* Li$_2$SrGeO$_2$S$_2$ in C2: r²SCAN electrons per atom (filled shells, S 3p) 5.0, band centre from the valence band top (filled shells, S 3p) -1.13 eV
* Ca$_2$MnPd$_9$ in P4/mmm: r²SCAN electrons per atom (filled shells, Mn 3d) 5.4, band centre from the Fermi level (filled shells, Mn 3d) -2.97 eV, electrons per atom (filled shells, Pd 4d) 9.5, band centre from the Fermi level (filled shells, Pd 4d) -2.39 eV
* TiV$_3$Ge$_2$C$_2$ in P3m1: r²SCAN electrons per atom (filled shells, Ge 4p) 2.9, band centre from the Fermi level (filled shells, Ge 4p) -3.70 eV, electrons per atom (filled shells, C 2p) 3.3, band centre from the Fermi level (filled shells, C 2p) -4.44 eV
* TiVMo$_2$O$_6$ in R3: r2SCAN+U electrons per atom (filled shells, O 2p) 5.0, band centre from the valence band top (filled shells, O 2p) -5.12 eV